Computed values

Q: What does r2SCAN give for Ba2SnGeO6 (Pnma)?
A: The volume is 16.1 Å³/atom.

Q: What does r2SCAN give for Cu$_{2}$Ga$_{5}$O$_{2}$N (Cc, no. 9)?
A: The volume is 13.8 Å³/atom.

Q: What does r2SCAN give for NiAl3O4(OH)4 (P-1)?
A: The shear modulus is 66 GPa and the Young's modulus is 170 GPa.

Task: estimate the r2SCAN result for Ba$_{2}$SmMgN$_{3}$ (P2$_{1}$2$_{1}$2$_{1}$, no. 19).
Answer: density 5.92 g/cm³ and energy above competing phases 94 meV/atom

Q: What does r2SCAN+U+rVV10 give for NiNb$_{2}$F$_{12}$ (R-3, no. 148)?
A: The energy of formation is -3.15 eV/atom.

Q: What does r2SCAN+U give for Li$_{2}$FeF$_{4}$ (Cmmm, no. 65)?
A: The energy of formation is -2.80 eV/atom.

Task: estimate the r2SCAN result for PtCrO$_{4}$ (I4$_{1}$md, no. 109).
Answer: density 8.46 g/cm³, energy above competing phases -3 meV/atom, cohesive energy 4.83 eV/atom and states at Fermi level 0.31 per eV per atom

Q: What does r2SCAN+rVV10 give for In$_{2}$CrTe$_{4}$ (P-3m1, no. 164) (remark: the magnetic order is undecided)?
A: The net moment is 0.00 μB/atom.

Q: What does PBEsol give for a Ti$_{2}$Mn$_{3}$Al(10-10) slab (P6$_{3}$/mmc, no. 194) (spin polarisation off)?
A: The work function is 4.04 eV.

Task: estimate the HSE06 result for ZrTcO$_{4}$ (P2/c, no. 13).
Answer: calculated band gap 3.19 eV

Q: What does r2SCAN give for Ba$_{3}$O$_{2}$(O$_{2}$) (C2/m, no. 12)?
A: The calculated least direct gap is 2.75 eV.

Task: estimate the r2SCAN+rVV10 result for YC (Cmc2$_{1}$, no. 36).
Answer: density 5.04 g/cm³, energy above competing phases 41 meV/atom, cohesive energy 6.46 eV/atom and states at Fermi level 0.34 per eV per atom